Relaxed structures from a DFT study of the reaction AlH(CH3)2* → Al(CH3)2* + H* on Al/Sc-terminated Al3Sc(111) precovered with 8.6 Cl per nm²

They can include metastable forms and reference structures, such as a clean host or a free molecule. Learned potentials proposed many of the starting structures, and made any amorphous part.

A slab (Al48Cl10Sc16), relaxed in rev-vdW-DF2 with the first 32 atoms held:
74
Lattice="11.5808 0 0 -5.7904 10.0292 0 0 0 27.5" pbc="T T F"
Sc 0 0 6
Al 2.895 0 6
Sc 5.79 0 6
Al 8.686 0 6
Al -1.448 2.507 6
Al 1.448 2.507 6
Al 4.343 2.507 6
Al 7.238 2.507 6
Sc -2.895 5.015 6
Al 0 5.015 6
Sc 2.895 5.015 6
Al 5.79 5.015 6
Al -4.343 7.522 6
Al -1.448 7.522 6
Al 1.448 7.522 6
Al 4.343 7.522 6
Al 1.448 0.836 8.364
Al 4.343 0.836 8.364
Al 7.238 0.836 8.364
Al 10.133 0.836 8.364
Sc 0 3.343 8.364
Al 2.895 3.343 8.364
Sc 5.79 3.343 8.364
Al 8.686 3.343 8.364
Al -1.448 5.85 8.364
Al 1.448 5.85 8.364
Al 4.343 5.85 8.364
Al 7.238 5.85 8.364
Sc -2.895 8.358 8.364
Al 0 8.358 8.364
Sc 2.895 8.358 8.364
Al 5.79 8.358 8.364
Al 1.455 4.205 10.667
Al 4.313 4.18 10.662
Al -2.878 6.636 10.736
Sc 0.013 6.701 10.75
Al 2.91 6.662 10.665
Al -4.398 9.203 10.733
Al -1.416 9.238 10.739
Al 5.793 1.646 10.769
Al 0.02 1.668 10.778
Sc 2.875 1.681 10.753
Sc 8.684 1.675 10.769
Al -1.469 4.192 10.772
Al 7.231 4.201 10.78
Sc 5.792 6.669 10.752
Al 1.431 9.182 10.779
Al 4.363 9.21 10.775
Al 4.351 2.625 12.948
Al 4.236 7.476 12.948
Al 7.145 2.508 13.021
Al -1.41 2.589 13.025
Al 0.088 4.955 12.952
Al -1.536 7.531 12.99
Al -4.303 7.597 12.998
Al -2.869 9.961 12.998
Al 2.935 9.963 13.026
Al 1.419 2.583 13.107
Al 5.735 4.968 13.117
Al 1.52 7.511 13.113
Sc 2.891 5.018 13.157
Sc 0.01 0.027 13.292
Sc 8.654 5.021 13.289
Sc 0.009 10.009 13.289
Cl 3.885 0.196 15.038
Cl -1.776 6.568 15.034
Cl 6.568 8.288 15.042
Cl 9.667 0.026 15.07
Cl 6.766 1.642 15.067
Cl 1.005 1.651 15.116
Cl 9.61 3.352 15.068
Cl 6.754 5.067 15.122
Cl 0.915 8.335 15.119
Cl 2.915 4.985 15.482
